Computed values

compound	system	method	remark	surface excess stress parallel to the cell edge of length 5.92 Å (positive values indicate tension) [N/m]	surface stress component perpendicular to the 5.92 Å axis (positive in tension) [N/m]	absolute value of the shear surface stress τ_xy with x parallel to the 5.92 Å lattice vector [N/m]
cubic MgO (110) slab model (rock salt, Fm-3m, 10 cation layers, no substrate)	(2×2) surface cell of 50 Å², 1 H2O adsorbed per side	r2SCAN+rVV10	not checked against measurements	-3.55	2.59	0.00